When Y6C3Se2S (C2/m, no. 12) (at 3 GPa) is calculated with vdW-DF3-opt1, the density of states within about 0.4 eV of the Fermi level is 0.151 states/eV per atom.